## Ti$_{2}$TaSe$_{6}$ (C2/m), nanosheet, number of layers: 1
r2SCAN+SOC results
vacuum work function: 5.12 eV

## FeSi-type BeAu, neutral B interstitial, cell size N$_{atoms}$ = 32
r²SCAN results
DOS within ~0.4 eV of E$_{F}$: 0.140 states/eV per atom